Computed values

K4Nb3O12Pa (#229) / r2SCAN meta-GGA / m*_DOS (electrons): 2.6 m_e / N_c at 300 K: 1e+20 cm⁻³ / energy offset of the second conduction band from the first: 0.00 eV / m_h: 3.4 m_e / hole DOS mass m_dh: 11 m_e / 300 K effective density of valence-band states N_V: 9.3e+20 cm⁻³
Au3Ca2Sn2 (#166) / r2SCAN meta-GGA / unscreened free-carrier plasma energy ħω_p: 3.72 eV / unscreened plasma energy (minimum over polarisation directions): 3.03 eV / lowest plasmon energy ħω_pl: 11.67 eV / plasmonic figure of merit −ε′/ε″ at 633 nm: 0.12 / solar absorptivity of the opaque material: 39 % / T_vis of a 10 nm film: 22 %